Calculated properties

trigonal InAl2N3 (P3m1), (10-10) in-plane biaxial strain of +2.25%, no out-of-plane cell relaxation by DFT (r2SCAN) → mean NN distance 1.948 angstrom, smallest first-neighbour distance of indium 2.102 angstrom, distance from indium to the furthest atom in its first coordination sphere 2.236 angstrom